Mg3Zn3S2Te4 in P1 | PBEsol+U (remark: doubtful: it includes the strain energy of another functional's geometry) | mixing energy relative to Zn3STe2 and Mg3STe2 in the Imm2 structure 33.34 meV atom⁻¹